formula & case & method & remark & result \\
\hline
hydroxylated monoclinic ZrO2(-111), with 4.5 bridging OH per nm² & reaction MoCl5 → MoCl4* + Cl* at a full inhibitor layer of acetylacetone (enol) (bound by Hacac + OH* → C5H7O2* + H2O; 3.0 per nm²), 1.33 nm² cell & HSE06-D3(BJ)//r2SCAN+rVV10 & not checked against measurements; an unconfirmed saddle; the adsorbed precursor is ionized, so this holds only at about one per cell & activation barrier from the adsorbed state 0.49 eV \\
clean TiN(100) surface & reaction Hf(NMe2)4 → Hf(NMe2)3* + NMe2* (Hf(NMe2)4 = tetrakis(dimethylamido)hafnium), 1.16 nm² cell & optB88-vdW//r2SCAN+rVV10 & r2SCAN+rVV10 missed its lab check on barriers; crowded by its periodic images & activation barrier from the adsorbed state 1.24 eV; E$_{TS}$ relative to the separated reactants -1.57 eV \\